First-principles data

Task: estimate the HSE result for CsTh2I5 [Pbcm, orthorhombic].
Answer: calculated smallest valence-to-conduction band separation at the same k-point 0.63 eV